Computed values

Formula  Symmetry  System  Functional  Remark  Result  measured
BaCuP  P6$_{3}$/mmc, hexagonal  (11$\bar{2}$0) facet, 4.2 Å thick  PW91  -  calculated electronic band gap 1.0 eV  -
Bi2Te3  R-3m  -  revPBE+D3(BJ)  -  calculated electronic band gap 0.3 eV  band gap = 0.13 eV (tetradymite-type, 300 K)
diamond-cubic Ge  -  neutral Cu at an interstitial site, 32-atom supercell, elemental reference states  SevenNet-l3i5 (machine-learned potential)  -  formation enthalpy 1.3 eV  -
GeSiO$_{4}$  P2/c, monoclinic  (001) facet, 7.0 Å thick  HSE03  -  calculated smallest direct gap 4.257 eV  -
GeSe  -  2D slab  PBEsol  -  valence band maximum below the vacuum level 4.3 eV  -
CsMoFeP2  I-4m2  -  PBE  -  lattice parameter a 3.930 angstrom; unit-cell parameter c 15.01 angstrom; density ρ 4.968 g/cm3; avg. NN distance r$_{NN}$ 2.634 angstrom; minimum nearest-neighbour distance 2.369 angstrom  -
stishovite (SiO2)  P42/mnm  (110) surface, 11.9 Å film  MACE-MPA-0 (machine-learned potential)  -  specific surface energy 1.0 J/m^2  SiO2 (amorphous): mean surface energy = 0.259 J/m² (296 K, heat of solution)
Cd$_{4}$SnSiO$_{8}$  F$\bar{4}$3m, cubic  -  r2SCAN  doubtful: it includes the strain energy of another functional's geometry  mixing enthalpy with respect to Fd$\bar{3}$m Cd$_{2}$SnO$_{4}$ and Fd$\bar{3}$m Cd$_{2}$SiO$_{4}$ 16.68 meV per atom  -